Calculated properties

compound & symmetry & theory & 589 nm refractive index with excitonic contributions included \\
\hline
barium tin oxide (Ba3SnO5) & #215 & G0W0+BSE & 1.977 \\